Simulation summary

compound & space group & system & functional & remark & result & measured \\
\hline
AuGa$_2$PdZr$_2$ & P-6m2, hexagonal & 1 + 1 superlattice & GGA-PBEsol & - & transverse wave speed c$_T$ in a polycrystalline solid 2.482 km s⁻¹; Debye temperature from elastic wave velocities 320.4 K & - \\
BaPdRuSi$_2$ & I-4m2, tetragonal & - & rSCAN & - & computed band-gap energy 0.00 eV & - \\
LaYNi2Au & Amm2 & 3 + 3 superlattice & r²SCAN & - & D$_{calc}$ 8.910 g/cm³; average nearest-neighbor distance 2.650 Å; unit-cell parameter a 3.756 Å; lattice constant b 3.875 Å; c 41.66 Å; average distance from La to its 10 nearest neighbors 3.080 Å & - \\
Al$_2$Co$_2$Ga$_2$Mn & P4/mmm, tetragonal & 2 + 2 superlattice & PBEsol+DMFT & - & largest paramagnetic-state d-shell local moment at long times 1.555 Bohr magnetons; largest instantaneous d-electron local moment 2.358 Bohr magnetons; quasiparticle mass renormalization 2.635 & - \\
Heusler NbCo2Al & Fm-3m & - & SCAN & - & average volume per atom 13.0 Å³ per atom & - \\
Ge$_2$Mn$_2$Mo$_2$TaV & P-4m2, tetragonal & 1 + 1 superlattice & PBEsol+DMFT & - & largest paramagnetic-state d-shell local moment at long times 1.267 Bohr magnetons; largest instantaneous d-electron local moment 2.321 Bohr magnetons; quasiparticle mass renormalization 2.019 & - \\
AlCdRh$_4$TiZn & P4mm, tetragonal & 2 + 2 superlattice & r²SCAN & - & electronic density of states near the Fermi level (within about 0.4 eV) 0.260 states/eV per atom & - \\
AlRe$_4$W & F-43m, cubic & - & r²SCAN & - & average volume per atom 15.7 Å³ per atom & - \\
magnesium metastannate & Cmcm, orthorhombic & - & HSE & - & optical transition energy (median) 11.09 eV & - \\
BaSrS6 & Pc & 2 + 2 superlattice & PET-MAD-S 1.6 (machine-learned potential) & - & bulk modulus B 31 GPa & - \\
Ge$_4$MoW & Cmmm, orthorhombic & 1 + 1 superlattice & HSE & - & computed band-gap energy 0.00 eV & - \\
GeHf$_6$N$_2$Sn & Amm2, orthorhombic & 1 + 1 superlattice & GGA-PBEsol & - & E$_f$ -1.16 eV atom⁻¹ & - \\
Ge$_2$SeTe & - & isolated sheet & r²SCAN+rVV10 & - & computed lowest direct band-gap energy E$_{dir}$ 1.415 eV & - \\
AlB$_2$CuNi & Cmmm, orthorhombic & 1 + 1 superlattice & r²SCAN & - & computed band-gap energy 0.00 eV & - \\
BaNbO$_6$RuSr & F-43m, cubic & 1 + 1 superlattice & r²SCAN & - & magnetization M 0.10 μB/atom & - \\
GdLuO3 & P3m1 & 1 + 1 superlattice & MVS & - & m$_e$* 1.67 mₑ & - \\
BaSrCaIn$_{2}$Sb$_{4}$ & Cm & superlattice with a 1 + 1 repeat & TPSS & - & electronic density of states near the Fermi level (within about 0.4 eV) 0.229 states/eV per atom & - \\
CoFeP$_2$Sr & I-4m2, tetragonal & - & PBEsol+DMFT & - & largest paramagnetic-state d-shell local moment at long times 0.190 Bohr magnetons; largest instantaneous d-electron local moment 1.705 Bohr magnetons; quasiparticle mass renormalization 1.240 & - \\
Ni$_2$Pd$_2$Si & Cmmm, orthorhombic & 1 + 1 superlattice & GGA-PBEsol & - & electronic density of states near the Fermi level (within about 0.4 eV) 0.771 states/eV per atom & - \\
AuCuNi$_6$ & P2/c, monoclinic & 2 + 2 superlattice & GGA-PBEsol & - & D$_{calc}$ 11.18 g/cm³; average nearest-neighbor distance 2.456 Å; unit-cell parameter a 4.375 Å; lattice constant b 5.071 Å; c 8.337 Å; β (conventional cell) 100.4 deg & - \\
FeNbZr & P4/mmm, tetragonal & 1 + 1 superlattice & GGA-PBEsol & - & computed band-gap energy 0.00 eV & - \\
RuTa$_5$ & Cmmm, orthorhombic & - & GGA-PBEsol & - & computed band-gap energy 0.00 eV & - \\
Ta$_2$TiW & P4/mmm, tetragonal & - & r²SCAN & - & average volume per atom 17.2 Å³ per atom & - \\
zinc-blende indium nitride & - & - & DFT-LDA & - & empirically estimated Vickers hardness 8.313 GPa; v$_L$ (polycrystal) 5.558 km s⁻¹; transverse wave speed c$_T$ in a polycrystalline solid 2.779 km s⁻¹; Debye temperature from elastic wave velocities 376.3 K & InN (P63mc): Vickers hardness 11.2 GPa, Debye temperature 660 K (calorimetric, fit over narrow temperature range, heat capacity Debye fit) \\
AgAu & Pmma, orthorhombic & 3 + 3 superlattice & EAM (force field) & - & bulk modulus B 120 GPa & - \\
Cr$_2$LuO$_8$Y & I-4m2, tetragonal & 1 + 1 superlattice & GGA-PBEsol & - & computed band-gap energy 0.00 eV & - \\
NbMoCN & P-6m2 & 4 + 4 superlattice & vdW-DF & - & E$_f$ -0.55 eV atom⁻¹ & - \\
BiInSn & P3m1, trigonal & - & RPA@r²SCAN & doubtful: it includes the strain energy of another functional's geometry & E$_f$ 0.10 eV atom⁻¹ & - \\
NbPdTa & P4/mbm, tetragonal & 1 + 1 superlattice & GGA-PBEsol & - & reflectance at 589 nm 62.05 %; refractive index at 589 nm 3.194; refractive index at 193 nm 1.338; k at 193 nm 2.167 & - \\
americium oxychloride & P4/nmm, tetragonal & - & GGA-PBEsol & - & magnetization M 2.00 μB/atom & - \\
As$_4$Ir$_3$La$_2$Ni & P-4m2, tetragonal & - & MS-PBEl & doubtful: it includes the strain energy of another functional's geometry & E$_f$ -0.83 eV atom⁻¹ & - \\
CdNiPtTi & I-4m2, tetragonal & - & MACE-MPA-0 (machine-learned potential) & - & average volume per atom 15.4 Å³ per atom & - \\